Simulation summary

Task: estimate the LAK result for AgGaSeS (space group #7) (remark: doubtful: it includes the strain energy of another functional's geometry).
Answer: energy of mixing ΔE_mix (reference states: AgGaS₂ and AgGaSe₂, both in space group Pna21) 4.932 meV/atom